Task: estimate the r²SCAN result for an O atom (bonded to 2 In and 2 Zn; 3.56 Å from the defect) at interstitial H (charge -1; as a hydroxyl; nearest metals Ga at 2.5 Å, In at 2.7 Å, Zn at 3.0 Å, In at 3.4 Å and In at 3.5 Å) in amorphous InGaZnO4 (cooled at 270 K/ps) (remark: not checked against measurements; a learned potential made the glass; it may ionize in a larger cell; metals trap two of the electrons, and in HSE06 such forms are almost never as stable as charge +1; without the cell's charged background, about 0.2 eV higher per unit of positive charge; with the core hole its sign may differ).
Answer: ΔEB(O 1s, initial state) with respect to the pristine-film O average -0.19 eV and O 1s binding energy shift in the initial-state approximation, relative to the same atom without the defect -0.48 eV